CaMgRu2O6 (space group P312) by HSEsol (remark: not the ground state) → total magnetic moment per atom 0.2 Bohr magnetons per atom
FeCo2Ga (110) surface (space group Fm-3m, no. 225), 8.0 Å thin film by HSE06 hybrid DFT → total magnetic moment per atom 1.6 Bohr magnetons per atom
MnFeAu4Pd3 (space group Cm, no. 8) by DFT (PBEsol) → total magnetic moment per atom 0.9 Bohr magnetons per atom
Ta2Rh2In, (001) surface slab, around 8 Å in thickness, indices relative to the ordered structure's axes, outermost Ta exchanged for V by HSE06 hybrid DFT → total magnetic moment per atom 1.0 Bohr magnetons per atom
PuOCl (space group P4/nmm), (100) surface, 7.9 Å film by r2SCAN meta-GGA → total magnetic moment per atom 1.7 Bohr magnetons per atom
SrPuO4 (11-20) surface (space group R-3m, no. 166), 3.9 Å thin film by LDA+U → total magnetic moment per atom 0.3 Bohr magnetons per atom
NpOS (100) surface (space group P4/nmm, no. 129), 9.4 Å thin film by r2SCAN meta-GGA → total magnetic moment per atom 1.0 Bohr magnetons per atom
FeCo5 (110) surface (space group P4/mmm, no. 123), 10.4 Å thin film by DFT (PBEsol) → total magnetic moment per atom 1.8 Bohr magnetons per atom
PtFeO2 (11-20) surface (space group R-3m, no. 166), 8.3 Å thin film by r2SCAN meta-GGA → total magnetic moment per atom 1.2 Bohr magnetons per atom
Cr2AsPS8 (space group Cm) by r2SCAN+rVV10 → total magnetic moment per atom 0.5 Bohr magnetons per atom
hcp Ni (space group P63/mmc), (11-20) surface, 7.3 Å film by DFT (PBEsol) → total magnetic moment per atom 0.7 Bohr magnetons per atom
VInO3 (space group R3c) by DFT (PBEsol) → total magnetic moment per atom 0.4 Bohr magnetons per atom
SrMnZrN3, (110) surface slab, around 9 Å in thickness, indices relative to the ordered structure's axes, outermost Sr exchanged for Ba by r2SCAN meta-GGA → total magnetic moment per atom 0.4 Bohr magnetons per atom
Fe6SiGe2 (space group P-62m) by HSEsol → total magnetic moment per atom 1.6 Bohr magnetons per atom
BaRhBiO6 (11-20) surface (space group P312, no. 149), 8.1 Å thin film by HSE06 hybrid DFT → total magnetic moment per atom 0.1 Bohr magnetons per atom
MnPtCuAl (space group F-43m), (110) surface, 8.5 Å film by r2SCAN meta-GGA → total magnetic moment per atom 1.1 Bohr magnetons per atom
BaCoNiP2, (100) surface slab, about 8 Å thick, with europium in place of the outermost barium by r2SCAN meta-GGA → total magnetic moment per atom 0.8 Bohr magnetons per atom
MnFe3PtNi3 (110) surface (space group P4mm, no. 99), 5.5 Å thin film by DFT (PBEsol) → total magnetic moment per atom 1.8 Bohr magnetons per atom
MnAl (space group P4/mmm, no. 123) by r2SCAN meta-GGA → total magnetic moment per atom 1.3 Bohr magnetons per atom
SrVCoP2 (space group I-4m2) by DFT (PBEsol) → total magnetic moment per atom 0.1 Bohr magnetons per atom
Fe3Al2B2 (space group Cmmm, no. 65) by DFT (PBEsol) → total magnetic moment per atom 0.3 Bohr magnetons per atom
FePtPd6Ni8 (space group Cmmm, no. 65) by optB86b-vdW → total magnetic moment per atom 0.7 Bohr magnetons per atom
Rb2NaMnH6 (11-20) surface (space group P-3m1, no. 164), 5.9 Å thin film by TASK → total magnetic moment per atom 0.4 Bohr magnetons per atom
CdCo2F6 (space group P-31m, no. 162) by HISS → total magnetic moment per atom 0.7 Bohr magnetons per atom
CoMn (space group Pm-3m, no. 221) by DFT-LDA → total magnetic moment per atom 2.0 Bohr magnetons per atom
MnBiO4 (010) surface (space group Cmmm, no. 65), 13.5 Å thin film by DFT (PBEsol) → total magnetic moment per atom 0.5 Bohr magnetons per atom
Fe4Pt5Ni4 (space group I4/m), (101) surface, 3.4 Å film by DFT (PBEsol) → total magnetic moment per atom 1.4 Bohr magnetons per atom
Fr3FeF6 (space group Fm-3m, no. 225) by r2SCAN meta-GGA → total magnetic moment per atom 0.5 Bohr magnetons per atom
CrMn2Ga (space group P4/mmm), (110) surface, 4.0 Å film by r2SCAN meta-GGA → total magnetic moment per atom 3.1 Bohr magnetons per atom
Hf4MnRh3 (110) surface (space group P4/mmm, no. 123), 4.5 Å thin film by HSE06 hybrid DFT → total magnetic moment per atom 0.3 Bohr magnetons per atom
Mg2NiO3 (11-20) surface (space group P-3m1, no. 164), 4.5 Å thin film by PBEsol+SOC → total magnetic moment per atom 0.2 Bohr magnetons per atom
MgFe6Ge4 (0001) surface (space group R-3m, no. 166), 19.5 Å thin film by r2SCAN meta-GGA → total magnetic moment per atom 1.4 Bohr magnetons per atom